triclinic SnGe<sub>2</sub>Si<sub>4</sub> [P1, no. 1], As<sub>Sn</sub> center (next to 1 Ge, 1 Si and 2 Sn), 1 in every 4 substituted by r2SCAN -> substitution energy -0.13 eV
Nb3Au [Pm-3n], W substituting for Nb, 1 in 24 by GAM -> substitution energy 0.77 eV
monoclinic CrPt<sub>2</sub>Al<sub>4</sub> [C2/m, no. 12], Si<sub>Al</sub> center (11-fold site), 1 in every 24 substituted by PBEsol -> substitution energy 0.70 eV
trigonal Hf<sub>2</sub>Ta<sub>2</sub>CN<sub>3</sub> [P-3m1, no. 164], vanadium atom occupying a tantalum lattice site, 1 in every 8 substituted by HSE06 -> substitution energy 0.71 eV
Sn2Ge5Se2Te5 [Cm], Sb substituting for Se (next to 6 Ge), 1 in 6 by HSE06 (remark: doubtful: it includes the strain energy of another functional's geometry) -> substitution energy 0.97 eV
orthorhombic NbPdSi [Pnma, no. 62], Pt<sub>Pd</sub> center, 1 in every 8 substituted by rev-vdW-DF2 (remark: doubtful: it includes the strain energy of another functional's geometry) -> substitution energy -0.42 eV
monoclinic NbVS<sub>5</sub> [P2<sub>1</sub>/m, no. 11], Ta<sub>V</sub> center, 1 in every 4 substituted by PET-OMat-S (machine-learned potential) (remark: doubtful: it includes the strain energy of another functional's geometry) -> substitution energy -0.52 eV
layered perovskite SRO214 [I4/mmm, no. 139], As<sub>O</sub> center (next to 1 Ru), 1 in every 20 substituted by MACE-MPA-0 (machine-learned potential) -> substitution energy 4.90 eV